Compound	Case	Theory	Remark	Energy of the final state relative to the neutral dangling bond alone and NH3 in the gas [eV]
SiO2 on Si0.75Ge0.25(110) strained to Si	Si dangling bond (backed by three Si, a centre of the Pb family) near the interface, 0.9 Å into the Si0.75Ge0.25 from interface 1, total charge 0, reaction: Si• + NH3 → Si-NH2 + H	HISS	one path at one site in one model; the bonds that change differ from those named; the released atom ends up bonded, not free; the products have a lower arrangement; not checked against measurements	0.82